We ran transition-state theory on ωB97M-V//r2SCAN+rVV10 on the reaction PCl3 → PCl2(HO)* + Cl* (in which its P-Cl bond parts, with what it took from the surface in brackets) on amorphous Al2O3 with 7.2 OH per nm² (1.11 nm² cell, gas at 10 Pa) (remark: r2SCAN+rVV10 missed its lab check on sticking probabilities; includes a surface proton's move; no saddle was found; one patch of a glass that a learned potential made; the slab has a lower form) and found that its log10 of forward reaction events per site per second at 250 °C, disregarding the reverse reaction is 4.3.
When the point defect Sn_As in cubic BAs [F-43m, no. 216] (charge state -1, free-carrier scattering neglected, defect concentration 1 × 10²⁰ cm⁻³) is calculated with HSE06 (partly with r2SCAN force constants) + T-matrix and Boltzmann transport (remark: the same calculation in r2SCAN missed its lab check on dopants that give free carriers), the phonon thermal conductivity at 200 K is 275 W m-1 K-1, the phonon thermal conductivity at 400 K is 170 W m-1 K-1 and the phonon thermal conductivity at 600 K is 133 W m-1 K-1.
We ran DFT-r2SCAN on the point defect Si_Hf in tetragonal HfSiO4 [I41/amd, no. 141] (charge -2, C1 symmetry, atom: the defect's Si, with 3 O as neighbours) and found that its largest eigenvalue of the on-site force-constant matrix (all other atoms held fixed) is 10.8 eV/Å², its second-largest eigenvalue of the single-atom Hessian (all other atoms frozen) is 9.09 eV/Å² and its smallest eigenvalue of the on-site force-constant matrix with all other atoms held fixed is 7.04 eV/Å².
We ran HSE06 ΔSCF on r2SCAN geometries on the V_Zr–V_O pair in baddeleyite (ZrO2) (charge -2, on the O site with 3 Zr at 2.05 to 2.16 Å, atom: Zr with 7 O at 1.94 to 2.36 Å, 3.9 Å from the defect) (remark: such values missed their lab check, which had only other elements) and found that its ΔBE(Zr 3d) vs. defect-free bulk is -0.74 eV.
When an I atom (bonded to Si; accepting an H bond from N) of intact adsorbed SiH2I2 on β-Si3N4 (0001) with surface densities of 6.0 nm⁻² for NH2 and 6.0 nm⁻² for NH (adsorption density 0.67 nm⁻²) is calculated with HSE06 ΔSCF on r2SCAN+rVV10 geometries (remark: not checked against measurements), the ΔBE(I 3d5/2) vs. I bonded to Si in SiH2I2(g) is -4.08 eV.
When a shorted capacitor of wurtzite AlN (0001) between B-ended TiB2(0001) electrodes (8 cation planes thick, AlB2-type TiB2 strained to fit the film, abrupt single-domain model) is calculated with RPBE on r2SCAN+rVV10 geometries (remark: the same calculation in r2SCAN+rVV10 missed its lab check; includes any change in the interface's bonding), the Φ_n(P away from electrode) − Φ_n(P toward electrode) is -1.19 eV.
We ran HSE06-D3(BJ)//r2SCAN+rVV10 on the etch step (*O)2SiF2 + HF(g) + HF(g) → (*O)SiF3 + *OH + HF(g) (HF breaking the Si-O back bond, with a second HF as the proton's relay; once the site has reacted with 1 HF) on a-SiO2 surface, OH coverage 4.1 nm⁻² (initial bond lengths at one Si site: Si–F 1.57 and 1.57 Å, Si–O 1.61 and 1.61 Å, cell area 1.45 nm²) (remark: r2SCAN+rVV10 missed its lab check on barriers; one patch of a glass that a learned potential made; one site of one small amorphous model; the surface is metastable, as it has a lower form) and found that its activation barrier relative to the adsorbed state is 1.44 eV, its energy of the transition state relative to the isolated reactants is 0.27 eV and its reverse barrier height referenced to the adsorbed products is 1.09 eV.
When the gas-phase dissociation SiH(NEt2)⁻ → Si(NEt2) + H⁻ is calculated with ωB97M-V//ωB97X-D3(BJ) (remark: not checked against measurements; more diffuse functions might bind the anion more), the dissociation energy at 0 K is 2.51 eV.
When an In atom (bonded to 6 O; 3.05 Å from the defect) at interstitial H (charge -1; as a hydroxyl; nearest metals In at 2.4 Å, In at 2.5 Å, Ga at 2.8 Å, In at 2.9 Å and In at 3.0 Å) in amorphous indium gallium oxide with an atomic In:Ga ratio of 1:1 is calculated with LAK on r2SCAN geometries (remark: such values missed their lab check, which had only other elements; a learned potential made the glass; it may ionize in a larger cell; metals trap two of the electrons, and in HSE06 such forms are almost never as stable as charge +1; includes a lasting rearrangement of the glass), the ¹¹⁵In nuclear quadrupole coupling constant (C_Q) is -172 MHz.
We ran a collision-limit estimate on ωB97M(2)//PBE0-D3(BJ) on the gas-phase reaction Te(nPr)Cl → TeCl + nPr (remark: not checked against measurements; spin-orbit coupling is treated only roughly) and found that its log10(k∞,max/s⁻¹) at 200 °C is -6.2, its log10(k∞,max/s⁻¹) at 300 °C is -1.8 and its log10(k∞,max/s⁻¹) at 400 °C is 1.2.
When the gas-phase electron-impact dissociative ionization e + SiF3(OCH2CF3) → SiF3⁺ + OCH2CF3 + 2e is calculated with ωB97M-V//ωB97X-D3(BJ) (remark: not checked against measurements), the 0 K thermochemical limit for the reaction is 14.40 eV.
We ran DFT-PBEsol on a cluster of 6 Pd atoms on the clean Ti termination of TiN(111) (adsorbed without reacting with the surface) (remark: the same calculation in r2SCAN+rVV10 missed its lab check; a larger cell may hold a lower, longer shape; the slab's magnetism may be an artefact) and found that its energy of the heaped or upright form less the flat-lying form is 2.75 eV.
We ran transition-state theory on ωB97M-V//r2SCAN+rVV10 on the reaction O-H* + HfCp2Cl2 → O-Hf(C5H5)Cl2* + CpH (HfCp2Cl2 = dichlorobis(cyclopentadienyl)hafnium) at a full inhibitor layer of aniline (bound by aniline + OH* → C6H6N* + H2O; 4.2 per nm²), less one molecule per cell, on amorphous HfO2 surface bearing 6.7 OH groups per nm² (A = 1.19 nm², P = 10 Pa) (remark: not checked against measurements; from a constrained structure, not a true saddle; one patch of a glass that a learned potential made; other bonds change too; with estimated vibrations) and found that its log10 of the net rate per site in s⁻¹ at 150 °C, ignoring competing reactions is -19.0, its log10 of the net rate per site in s⁻¹ at 250 °C, ignoring competing reactions is -15.8 and its log10 of the net rate per site in s⁻¹ at 350 °C, ignoring competing reactions is -13.6.
When wz-GaN with a cation-site Lu concentration of 8.33% (stress-free, Ga44Lu4N48 SQS supercell, one configuration, monodomain) is calculated with DFT-PBEsol (remark: not checked against measurements), the second-order elastic constant C11 is 312 GPa, the second-order elastic constant C12 is 128 GPa, the second-order elastic constant C13 is 104 GPa, the second-order elastic constant C33 is 324 GPa and the second-order elastic constant C44 is 83 GPa.
We ran PBE0-D3(BJ)/SMD//B3LYP-D4 with 12 explicit outer waters on the conversion of [Co(H2O)6]²⁺ to [Co(C2H8N2)(H2O)4]²⁺ in water with uptake of one C2H8N2 and loss of 2 H2O (ligand, in any protonation state: ethylenediamine) (remark: the same calculation in ωB97M-V/SMD missed its lab check; the method's mean absolute error on like measurements is 2.2 log units; a structure keeps a stray imaginary mode) and found that its log10 of the complex formation constant at 25 °C is 11.7.
We ran r2SCAN+rVV10 on SOCl2 adsorbed on a free monolayer of MoS2 (coverage 0.72 per nm², intact) and found that its closest nonbonded S···S contact between adsorbate and surface is 3.35 Å, its largest S-Cl bond length change, adsorbed minus free molecule is 0.009 Å and its largest S-O bond length change, adsorbed minus free molecule is 0.000 Å.
When the reaction Al(CH3CH(CH2)CH3)2(Me-amd)* → Al(CH3CH(CH2)CH3)2* + Me-amd* on Al/Rh-terminated RhAl(110) (Me-amd: N,N'-dimethylacetamidinate) is calculated with harmonic transition-state theory on r2SCAN+rVV10//rev-vdW-DF2 (remark: the same calculation in rev-vdW-DF2 missed its lab check on barriers), the decadic logarithm of the forward rate coefficient in s⁻¹ at 200 °C is 10.9, the decadic logarithm of the forward rate coefficient in s⁻¹ at 300 °C is 11.3, the decadic logarithm of the forward rate coefficient in s⁻¹ at 400 °C is 11.6, the log10 of the reverse rate coefficient in s⁻¹ per surface site at 300 °C, for unit coverages of the reacting species is 7.9 and the log₁₀ of the surface reaction probability per collision from the gas phase at 300 °C is 0.0.
We ran ωB97M-V/SMD//B3LYP-D4 on the aqueous cleavage of the Si-Si bond of Si(OH)-Si at a corner of a ten-atom cage cut from silicon and capped with H, as on a (111) face (a cluster model of silicon) by F⁻ (3 extra explicit H2O, [etchant] = 1 M, associative pathway) (remark: this method missed its lab check; no saddle was found, so a constrained structure stands in for it) and found that its E_elec of the Si–Si cleavage transition state TS2 relative to the sum of the isolated reactant energies is -15.4 kJ/mol.
We ran DFT-r2SCAN on Cl on O's site in amorphous In-Ga-Zn oxide (In:Ga:Zn = 2:1:2) (charge +1, as a chloride ion, with Cl bonded to Ga at 2.31 Å, In at 2.57 Å, In at 2.59 Å, In at 2.69 Å) (remark: a learned potential made the glass) and found that its highest local vibrational mode frequency of the defect (harmonic, frozen host) is 299 cm^-1 and its net Bader charge of that chlorine atom is -0.62 e.
We ran optB88-vdW//rev-vdW-DF2 on the elementary step SiI(ads) + H(ads) → HI(ads) + Si(ads) on Mo(110) (remark: not checked against measurements) and found that its reaction energy for separately adsorbed reactants and products is 1.18 eV.
When the SiCl* → Cl* + Si* step on silicon-terminated TaSi2(10-12) is calculated with r2SCAN+rVV10//rev-vdW-DF2 (remark: not checked against measurements), the reaction energy for separately adsorbed reactants and products is -0.12 eV.
We ran DFT-r2SCAN on wurtzite Al0.67Sc0.33N with B on 12.5% of the cation sites (stress-free, one quasi-random Al26Sc16B6N48 cell, single domain) (remark: not checked against measurements) and found that its piezoelectric coefficient e33 is 2.22 C/m², its piezoelectric coefficient e31 is -0.72 C/m², its piezoelectric coefficient e15 is -0.24 C/m² and its effective e31 of a clamped film is -2.17 C/m².
When HfO2 in the tetragonal P42/nmc structure with Sc replacing 6.25% of the cations, charge-balanced by vacancies on 1.56% of the O sites (0 GPa, Hf30Sc2O63 quasirandom supercell, single configuration) is calculated with DFT (LDA) (remark: not checked against measurements), the shortest pseudocubic lattice parameter is 5.002 Å, the middle pseudocubic lattice parameter is 5.002 Å and the longest pseudocubic lattice constant is 5.080 Å.
We ran TASK on a silicon dangling bond with three oxygen back bonds near the interface between SiO2 and Si(001) (model 4) (distance from interface 1 into the amorphous SiO2: 3.8 Å) (remark: one site in one model; one charge is only metastable; the same calculation in HSE06 missed its lab check) and found that its thermodynamic charge-state transition energy (0/-1) from the top of the silicon valence band is 2.01 eV.
We ran ωB97M-V//r2SCAN+rVV10 on the reaction O-Mg(C5H5)* + H2O → O-Mg(OH)* + CpH (co-reactant's ligand exchange; following O-H* + MgCp2 → O-Mg(C5H5)* + CpH; the grafted Mg is bonded to one O and two OH of the surface) on hydroxylated MgO(111), with 13.1 bridging OH per nm² (0.91 nm² cell) (remark: not checked against measurements) and found that its adsorption energy before reaction (negative if bound) is -0.70 eV, its energy of reaction between isolated reactants and isolated products is 0.34 eV, its energy of the adsorbed products relative to the separated reactants, before desorption is -0.03 eV and its energy needed to release the adsorbed product into the gas phase is 0.37 eV.
When the dissociation of adsorbed SiI3OCH3 into adsorbed CH3O and SiI3 on the Si-terminated NbSi2(10-12) surface is calculated with rev-vdW-DF2 (remark: this method missed its lab check; the path may rise further; a lower path, on which other bonds change too, may exist; only an estimate, as no saddle converged; further bonds break past the saddle), the activation barrier relative to the adsorbed reactant is 0.26 eV and the transition-state level on the energy profile, with the gas-phase reactant as zero is -0.56 eV.
We ran DFT-r2SCAN on an O atom (bonded to 1 In and 2 Zn; 3.16 Å from the defect) at an O vacancy holding one H (charge -1; as H on metal; the missing O was bonded to 1 In, 1 Ga and 1 Zn; nearest metals Ga at 1.6 Å, In at 2.2 Å, Zn at 2.9 Å, In at 3.3 Å and In at 3.5 Å) in amorphous indium gallium zinc oxide with an atomic ratio of In:Ga:Zn = 5:1:6 (remark: such values missed their lab check; a learned potential made the glass; it may ionize in a larger cell; metals trap two of the electrons, and in HSE06 such forms are almost never as stable as charge +1) and found that its nuclear quadrupole coupling constant C_Q of ¹⁷O is 4.73 MHz and its EFG asymmetry parameter η is 0.43.
When the gas-phase dissociative electron attachment e⁻ + PH2Me → PH2⁻ + CH3 is calculated with PBE0-D3(BJ)//ωB97X-D3(BJ) (remark: not checked against measurements), the 0 K thermochemical limit for the reaction is 1.82 eV.
We ran DFT-r2SCAN on the point defect P_i in cubic Ir [Fm-3m, no. 225] (remark: not checked against measurements) and found that its formation energy relative to the most stable P site is 1.96 eV.
We ran ωB97X-D3(BJ) on gaseous P(NCO)3⁺ (doublet, cation of: tris(isocyanato)phosphine) and found that its center-to-ligand P-N separation is 1.612 Å, its smallest ∠(N–P–N) is 109 deg and its widest angle at phosphorus between two P–N bonds is 110 deg.
When the reaction Al-N + HF → Al-F + H-N of one molecule with one Al-N bond in amorphous phase of AlN (minimum encountered when sampling such bonds) is calculated with PBE0-D3(BJ) on r2SCAN+rVV10 geometries (remark: the same calculation in r2SCAN+rVV10 missed its lab check on reaction energies; a learned potential made the glass; the search is unsure in glasses with a metal; the attacked bond doesn't fully break), the ΔE_r with respect to the isolated gas molecule and the empty glass host (exothermic if < 0) is -2.69 eV.
When water-induced Si–Br bond scission in the SiH(SiH3)2–Br cluster model of post-halogen-etch Si in aqueous media (extra explicit H2O: 3, medium: pure water, mechanism: associative) is calculated with ωB97M-V/C-PCM//B3LYP-D4 (remark: this method missed its lab check), the Gibbs energy change ΔG for forming the prereaction complex from the separated reactants at 25 °C is 19.5 kJ/mol, the Gibbs free energy change for forming the intermediate adduct from the separated reactants at 25 °C is 6.7 kJ/mol, the free-energy change from the separated reactants to the second transition state (Si–Br bond scission accompanied by hydrogen transfer) at 25 °C is 9.3 kJ/mol and the relative Gibbs energy of the post-reaction complex (25 °C, separated reactants as zero) is -1.4 kJ/mol.